Calculated properties

Within ωB97M-V/SMD//B3LYP-D4, HF-induced splitting of Sc(OH)₂(H₂O)-OSc(OH)₂(H₂O) (Sc₂O₃ model cluster) at its Sc–O bond under aqueous conditions (3 further explicit waters, etchant at 1 mol/L, a path on which the metal first binds the new group) (remark: this method missed its lab check; includes the metal's uptake of water; the metal may hold too few waters; forms with a further bridge, which can be much lower, were left out) is found to have a Gibbs free energy of the reactant complex relative to the separated reactants at 25 °C of -71.7 kJ/mol, a relative Gibbs energy of TS1 (Sc-F formation, 25 °C, separated reactants taken as zero) of -45.7 kJ/mol, a ΔG of the first intermediate (bond unbroken, new non-aqua ligand on the metal) vs. separated reactants at 25 °C of -120.5 kJ/mol, a ΔG‡ of TS2 (2 H transfers) measured from the separated reactants at 25 °C of -73.9 kJ/mol, a ΔG(separated reactants → Int2) at 25 °C, with the bond still intact and a new ligand other than water on the metal of -81.3 kJ/mol and a free energy of the third transition state (Sc-O bond breaking) with respect to the isolated reactants at 25 °C of -65.8 kJ/mol.

Within DLPNO-CCSD(T)/CBS//B3LYP-D4 plus ωB97M-V/SMD solvation, hydrolysis of SiF₃–OSiH₃ (a cluster mimicking SiO₂) at the Si–O bond promoted by HF(aq) (3 further explicit waters, etchant at 1 mol/L, associative path) (remark: this method missed its lab check) is found to have a Gibbs free energy of the reactant complex relative to the separated reactants at 25 °C of 30.4 kJ/mol, a relative Gibbs energy of TS1 (Si-O formation, 25 °C, separated reactants taken as zero) of 44.3 kJ/mol, a relative free energy ΔG of the adduct IM1 at 25 °C (separated reactants taken as zero) of 25.7 kJ/mol, a ΔG‡ of TS2 (2 H transfers) measured from the separated reactants at 25 °C of 41.6 kJ/mol, a G_rel of intermediate 2 (adduct, 25 °C, reference: reactants at infinite separation) of 30.1 kJ/mol and a relative Gibbs energy of intermediate 3 (adduct, 25 °C, separated reactants = 0) of 47.1 kJ/mol.

HF-induced Si–C bond scission in Si(OH)₃–CH₃ (low-k OSG cluster model) in water (3 further explicit waters, etchant at 1 mol/L, associative path) was studied in r²SCAN-D4/SMD//B3LYP-D4 (remark: this method missed its lab check), where its Gibbs free energy of the reactant complex relative to the separated reactants at 25 °C equals 11.5 kJ/mol, its G(TS1) − G(separated reactants) for Si–F bond formation with H transfer at 25 °C equals 68.1 kJ/mol, its ΔG(INT) vs. separated reactants (adduct, 25 °C) equals 58.7 kJ/mol, its Gibbs free energy of TS2 (Si–C bond cleavage with 2 H transfers) relative to the separated reactants at 25 °C equals 145.7 kJ/mol and its ΔGPC relative to isolated reactants (T = 25 °C) equals -91.7 kJ/mol.

the aqueous cleavage of the Si-N bond of Si(CH3)(NH2)2-NHSiH3 (a cluster model of SiCN) by water (3 further explicit waters, in pure water, associative path) was studied in LC-ωPBE-D3(BJ)/SMD//B3LYP-D4 (remark: this method missed its lab check), where its Gibbs free energy of the reactant complex relative to the separated reactants at 25 °C equals 9.5 kJ/mol, its relative Gibbs energy of TS1 (Si-O formation, 25 °C, separated reactants taken as zero) equals 72.9 kJ/mol, its relative free energy ΔG of the adduct IM1 at 25 °C (separated reactants taken as zero) equals -5.2 kJ/mol, its TS2 free energy referenced to the free reactants (H-transfer step, T = 25 °C) equals 34.5 kJ/mol, its G_rel of intermediate 2 (adduct, 25 °C, reference: reactants at infinite separation) equals 27.6 kJ/mol and its relative Gibbs energy of intermediate 3 (adduct, 25 °C, separated reactants = 0) equals 13.3 kJ/mol.

the aqueous Si(GeH₃)F₂-GeH₃ + OH⁻ reaction (Si–Ge cleavage, SiGe cluster model) (3 further explicit waters, etchant at 1 mol/L, associative path) was studied in ωB97M-V/C-PCM//B3LYP-D4 (remark: this method missed its lab check), where its Gibbs free energy of the reactant complex relative to the separated reactants at 25 °C equals 39.1 kJ/mol, its relative free energy ΔG of the adduct IM1 at 25 °C (separated reactants taken as zero) equals -63.1 kJ/mol, its G(TS2) − G(separated reactants) for the Si–Ge bond-breaking step at 25 °C equals -41.6 kJ/mol, its Gibbs free energy change at 25 °C from the separated reactants to the second intermediate, with the bond broken and a new group bonded to the central atom equals -51.4 kJ/mol, its ΔG‡ for H transfer via TS3 measured from the separated reactants at 25 °C equals -51.4 kJ/mol and its ΔGPC relative to isolated reactants (T = 25 °C) equals -157.8 kJ/mol.

Within r²SCAN-D4/SMD//B3LYP-D4, hydrolysis of Si(OH)₂F–OSiH₃ (a cluster mimicking SiO₂) at the Si–O bond promoted by H₂SO₄(aq) (3 further explicit waters, etchant at 1 mol/L, its parts already together, associative path) (remark: this method missed its lab check) is found to have a Gibbs free energy of the reactant complex relative to the separated reactants at 25 °C of 15.2 kJ/mol, a relative Gibbs energy of TS1 (Si-O formation, 25 °C, separated reactants taken as zero) of 52.3 kJ/mol, a relative free energy ΔG of the adduct IM1 at 25 °C (separated reactants taken as zero) of 38.2 kJ/mol, a TS2 free energy referenced to the free reactants (H-transfer step, T = 25 °C) of 50.2 kJ/mol, a G_rel of intermediate 2 (adduct, 25 °C, reference: reactants at infinite separation) of 52.9 kJ/mol and a relative Gibbs energy of intermediate 3 (adduct, 25 °C, separated reactants = 0) of 55.4 kJ/mol.

Within LC-ωPBE-D3(BJ)/SMD//B3LYP-D4, the reaction of the Cl⁻ anion with Sn(OH)₃–OSn(OH)₃ (model compound for SnO₂) that cleaves the Sn–O linkage in water (3 further explicit waters, etchant at 1 mol/L, a path on which the metal first binds the new group) (remark: this method missed its lab check; includes the metal's uptake of water; the metal may hold too few waters; forms with a further bridge, which can be much lower, were left out) is found to have a Gibbs free energy of the reactant complex relative to the separated reactants at 25 °C of -78.3 kJ/mol, a relative Gibbs energy of TS1 (Sn-Cl formation, 25 °C, separated reactants taken as zero) of -53.5 kJ/mol, a relative Gibbs energy ΔG of the intermediate (bond uncleaved, incoming non-water group bound to the metal, 25 °C, separated reactants as zero) of -107.8 kJ/mol, a G(TS2) − G(separated reactants) for the Sn–O bond-breaking step at 25 °C of -61.3 kJ/mol and a ΔGPC relative to isolated reactants (T = 25 °C) of -68.0 kJ/mol.

the aqueous cleavage of the Al-O bond of Al(OH)F(H2O)-OAl(OH)2(H2O) (a cluster model of Al2O3) by acid hydrolysis with H3O⁺ (3 further explicit waters, etchant at 1 mol/L, hydrolysis) was studied in ωB97M-V/SMD//B3LYP-D4 (remark: this method missed its lab check; includes the metal's uptake of water; the metal may hold too few waters; forms with a further bridge, which can be much lower, were left out), where its Gibbs free energy of the reactant complex relative to the separated reactants at 25 °C equals -59.2 kJ/mol, its Gibbs free energy of activation for Al–O bond cleavage at 25 °C relative to the separated reactants equals 3.7 kJ/mol and its ΔGPC relative to isolated reactants (T = 25 °C) equals -11.7 kJ/mol.

Within DLPNO-CCSD(T)/CBS//B3LYP-D4 plus ωB97M-V/SMD solvation, the reaction of the F⁻ anion with SiF₃–OSiH₃ (model compound for SiO₂) that cleaves the Si–O linkage in water (3 further explicit waters, etchant at 1 mol/L, associative path) (remark: this method missed its lab check) is found to have a Gibbs free energy of the reactant complex relative to the separated reactants at 25 °C of 52.8 kJ/mol, a relative free energy ΔG of the adduct IM1 at 25 °C (separated reactants taken as zero) of -27.1 kJ/mol, a ΔG‡(TS2) with respect to the separated reactants for Si–O bond formation at 25 °C of -6.6 kJ/mol, a G_rel of intermediate 2 (adduct, 25 °C, reference: reactants at infinite separation) of -17.6 kJ/mol, a G(TS3, 3 H transfers) − ΣG(isolated reactants) at 25 °C of 29.0 kJ/mol and a relative Gibbs energy of intermediate 3 (adduct, 25 °C, separated reactants = 0) of 6.1 kJ/mol.

Si–Si bond scission by HF₂⁻ in water for the silicon model cluster Si(OH)₃–SiH₂OH (3 further explicit waters, etchant at 1 mol/L, associative path) was studied in r²SCAN-D4/SMD//B3LYP-D4 (remark: this method missed its lab check), where its Gibbs free energy of the reactant complex relative to the separated reactants at 25 °C equals -10.7 kJ/mol, its G(TS1) − G(separated reactants) for Si–F bond formation with H transfer at 25 °C equals 23.8 kJ/mol, its relative free energy ΔG of the adduct IM1 at 25 °C (separated reactants taken as zero) equals 19.5 kJ/mol, its Gibbs energy change from the separated reactants to transition state 2 (Si–Si bond scission) at 25 °C equals 58.0 kJ/mol, its Gibbs free energy change at 25 °C from the separated reactants to the second intermediate, with the bond broken and a new group bonded to the central atom equals 25.5 kJ/mol and its G(TS3, 2 H transfers) − ΣG(isolated reactants) at 25 °C equals 20.9 kJ/mol.

the reaction of the F⁻ anion with In(OH)₂(H₂O)–NHIn(OH)₂(H₂O) (model compound for InN) that cleaves the In–N linkage in water (3 further explicit waters, etchant at 1 mol/L, a path on which the metal first binds the new group) was studied in PBE0-D3(BJ)/SMD//B3LYP-D4 (remark: this method missed its lab check; includes the metal's uptake of water; the metal may hold too few waters; forms with a further bridge, which can be much lower, were left out), where its Gibbs free energy of the reactant complex relative to the separated reactants at 25 °C equals -7.1 kJ/mol, its relative Gibbs energy of TS1 (In-F formation, 25 °C, separated reactants taken as zero) equals 16.7 kJ/mol, its relative Gibbs energy ΔG of the intermediate (bond uncleaved, incoming non-water group bound to the metal, 25 °C, separated reactants as zero) equals -25.5 kJ/mol, its G(TS2) − G(separated reactants) for the In–N bond-breaking step at 25 °C equals 41.5 kJ/mol and its ΔGPC relative to isolated reactants (T = 25 °C) equals -7.6 kJ/mol.

Within PBE0-D3(BJ)/SMD//B3LYP-D4, Si–Ge bond oxidation in SiH₂F-GeH₃ (SiGe model cluster) by aqueous HO₂⁻ (3 further explicit waters, etchant at 1 mol/L, multistep oxidation) (remark: this method missed its lab check) is found to have a Gibbs free energy of the reactant complex relative to the separated reactants at 25 °C of 23.1 kJ/mol, a ΔG(INT) vs. separated reactants (adduct, 25 °C) of -35.0 kJ/mol, a Gibbs free energy of TS2 (Ge–O bond formation, Si–Ge and O–O bond cleavage) relative to the separated reactants at 25 °C of -10.8 kJ/mol and a ΔGPC relative to isolated reactants (T = 25 °C) of -449.3 kJ/mol.